DFT results

GaCo2Ta (I4/mmm, tetragonal) | DFT (LDA) | total magnetic moment per atom 0.39 μB per atom